compound	system	method	remark	average a-axis polar displacement of zirconium atoms [Å]	avg. Zr polar shift ∥ b [Å]	average Zr polar off-centering along c [Å]
BaZrO3 in the perovskite structure with 1 Ga and 1 F substituting for Zr and O, respectively, per 8 f.u.	most stable configuration found, fully relaxed, P1 symmetry, pseudocubic a ≤ b ≤ c	DFT (PBEsol)	not checked against measurements; functionals disagree on whether it's polar; its symmetry isn't settled; includes local shifts around the defects	0.000	0.000	0.027